According to r²SCAN, the (001) surface of PrPt [Pnma] has a specific surface energy of 1.1 J m⁻². According to HSE06, PbTe23S11O80(SO4) [P1, triclinic] has a theoretical band gap of 2.6 eV. At the HSE06 level, Cu4GeSiS6 [Pc, monoclinic] shows a theoretical band gap of 1.7 eV. According to r²SCAN, a neutral Dy-site vacancy (V_{Dy}) in DyRuSi [Pnma, orthorhombic] (under dysprosium-rich conditions) has an E_form of 3.5 eV. According to the study of a defect (r2SCAN, against HSE06's band edges, with one trapped carrier's self-interaction removed), a Be-for-B substitution (Be_{B}) in NaB3CN2 [Cmcm, orthorhombic] has a formation energy of the dopant with the Fermi level at midgap of 1.96 eV. According to r2SCAN+rVV10, Ta4TeS7 [P3m1, trigonal] has a crystal density of 7.19 g/cc, an energy above the lowest-energy combination of other phases of 77 meV/atom, an atomisation energy per atom of 5.86 eV atom⁻¹ and a density of states at the Fermi level of 0.41 per eV per atom. According to r²SCAN, Mg2Hf3Zr2O12 [P-1, triclinic] has a high-frequency dielectric constant ε∞ of 4.22, a lowest zone-center optical phonon frequency of 108 cm⁻¹ and a highest optical phonon frequency for q → 0 including the nonanalytic term of 762 cm⁻¹. According to r²SCAN, the (001) surface of Ba2Sc8Ir5Cu3 [I4/mmm] has a WF of 2.3 eV. At the r²SCAN level, Cr5S9 [R-3m, rhombohedral] shows a Wulff-averaged surface energy of 0.46 J m⁻², a dominant facet family's share of the equilibrium crystal shape (ECS) area of 52 %, a flatness of the equilibrium crystal shape of 1.59, a Wulff shape elongation of 1, a sphericity of the Wulff shape of 0.88 and a nanoparticle formation energy (size 5 nm) of -0.780 eV atom⁻¹. At the r2SCAN+rVV10 level, brannerite-type MgV2O6 [C2/m] shows a formation energy from the elements of -2.7 eV atom⁻¹. Measurements on it find a formation enthalpy of -2.5353 eV/atom (298 K). At the r²SCAN level, thallium molybdate (Tl2MoO4) [C2, monoclinic] shows a magnetic moment per atom of 0.0 μB/atom. At the HSE06+D3 level, KMo2O4F5 [P21/m, monoclinic] shows a volume per atom of 14 Å³/atom. At the r²SCAN level, Hf2GeSiO8 [I-4m2, tetragonal] shows a crystal density of 7.24 g/cc, an energy above the lowest-energy combination of other phases of 17 meV/atom and an atomisation energy per atom of 6.79 eV atom⁻¹. According to r²SCAN, Ba2MgNb4O9 [P4/mmm, tetragonal] has a theoretical band gap of 0.0 eV. According to r²SCAN, ferroelastic tripotassium sodium diselenate (10-1) has a specific surface energy of 0.4 J m⁻². At the LDA level, La2NiP (111) [Cmcm, orthorhombic] (spin-restricted) shows a specific surface energy of 0.9 J m⁻².